Calculated properties

HSE06 on r2SCAN geometries run on amorphous In-Ga-Zn oxide (In:Ga:Zn = 1:4:1), Ga atom (bonded to 4 O at 1.79 to 2.00 Å), defect-free, quenched sample 3 (remark: such values missed their lab check; a learned potential made the glass) finished: ⁷¹Ga quadrupole coupling constant (C_Q) = 29.3 MHz